Task: estimate the r²SCAN result for A15 Cr3Ga (space group Pm-3n).
Answer: Cr spin moment 2.96 Bohr magnetons